crystal & symmetry & system & method & remark & result \\
\hline
interstitial boron in a monoclinic ZrO2(010) stack between TiN(001) electrodes, enriched by 5.5 O per nm² & - & interface 1, 1.2 Å from the electrode's surface plane, 9.2×10¹³ /cm² & r²SCAN & one site in one model & change in the electrode's Bader electron count caused by the defect 1.54; distance from the B atom to its nearest bonded neighbour, O 1.35 Å; boron Bader charge 2.37 e \\
C (carbon) & No. 227 & inclusion of four hexagonally stacked layers on (111), both interfaces combined, period 51 Å & TASK on r2SCAN geometries & not checked against measurements; a shift away from the gap comes only from the repetition & calculated bandgap narrowing 0.078 eV; valence band maximum relative to that of the perfect crystal 0.118 eV; CBM shift relative to the perfect crystal 0.040 eV \\